Simulation summary

Q: What does r2SCAN give for tetragonal Pd4Al (I4/m, no. 87) (on the lattice of Ni4Al)?
A: The avg. NN distance rNN is 2.462 angstrom and the average nearest-neighbor distance at the 12-coordinate Pd site is 2.488 angstrom.

Q: What does r2SCAN give for monoclinic Sr2LaWO6 (C2/m, no. 12) (+1% biaxial strain in the (001) plane, other dimensions held)?
A: The avg. NN distance rNN is 2.140 angstrom, the smallest first-neighbour distance of tungsten is 1.973 angstrom and the maximum first-shell bond length around tungsten is 1.986 angstrom.

Q: What does r2SCAN give for tetragonal Pd2Pt2Al (I4/mmm, no. 139) (+3% uniaxial strain along [100], other dimensions held)?
A: The avg. NN distance rNN is 2.664 angstrom, the smallest first-neighbour distance of palladium is 2.576 angstrom and the maximum first-shell bond length around palladium is 2.917 angstrom.

Q: What does r2SCAN give for cubic perovskite BaFeO3 (+2.4% uniaxial strain along [111], other dimensions held)?
A: The avg. NN distance rNN is 2.146 angstrom, the smallest first-neighbour distance of iron is 1.986 angstrom and the maximum first-shell bond length around iron is 1.986 angstrom.

Task: estimate the r2SCAN result for monoclinic Pd4InGa5 (Cm, no. 8) (+6.75% shear strain between [010] and [100]).
Answer: avg. NN distance rNN 2.563 angstrom, smallest first-neighbour distance of gallium 2.522 angstrom and maximum first-shell bond length around gallium 3.172 angstrom

Task: estimate the r2SCAN result for WPtGe (Pnma) (on the lattice of TiPtGe).
Answer: avg. NN distance rNN 2.419 angstrom and average nearest-neighbor distance at the 15-coordinate W site 3.010 angstrom

Task: estimate the r2SCAN result for trigonal Ga2AlNAs2 (P-3m1, no. 164) (on the lattice of In2AlNAs2).
Answer: avg. NN distance rNN 2.522 angstrom and average nearest-neighbor distance at the 3-coordinate Ga site 2.396 angstrom

Task: estimate the HSE06 result for Ga2AlAs3 (Cmc21) (-1.5% uniaxial strain along [100], other dimensions held).
Answer: avg. NN distance rNN 2.438 angstrom, smallest first-neighbour distance of arsenic 2.435 angstrom and maximum first-shell bond length around arsenic 2.460 angstrom